DFT results

According to r²SCAN, Mg2IrTcO6 in R3 has a theoretical density of 6.89 g cm⁻³, an energy above the convex hull of competing phases of 75 meV per atom, an E_coh of 5.29 eV per atom and a DOS(E_F) of 0.31 per eV per atom.

According to r²SCAN, LaVO4 in I4_1/a has a theoretical density of 5.22 g cm⁻³ and an E_coh of 6.60 eV per atom.

At the r²SCAN level, AcAuSn in F-43m shows a theoretical density of 9.78 g cm⁻³, an E_coh of 4.28 eV per atom and a DOS(E_F) of 0.017 per eV per atom.

According to r²SCAN+rVV10, K2CuHgSiAs3 in Pm has a theoretical density of 4.25 g cm⁻³, an energy above the convex hull of competing phases of 144 meV per atom and an E_coh of 2.83 eV per atom.